Simulation summary

* ordered Mg0.25Cd0.25Hg0.5Te (space group R3m, rhombohedral): DFT-PBEsol volume 34.2 Å³/atom